Calculated properties

monoclinic hafnium oxide (P2_1/c, No. 14), Ti incorporated on the Hf sublattice paired with a Li interstitial defect, charge -1, spin 1, about C1 symmetry, nucleus: Hf with 7 O at 2.06 to 2.25 Å, 3.53 Å from the atom with the most spin by r²SCAN on HSE06 geometries => Voronoi spin population of the atom 0.006 electrons
4H-SiC (P63mc), Cl on C's site next to vanadium (V, which isn't a vacancy) on Si's site, 4H polytype, charge +1, spin 3/2, on the quasi-cubic site of C and the quasi-cubic site of Si, about Cs symmetry, nucleus: Si with 4 C at 1.88 to 1.90 Å, 5.62 Å from the atom with the most spin by DD-PBE0 on HSE06 geometries => Voronoi spin population of the atom 0.019 electrons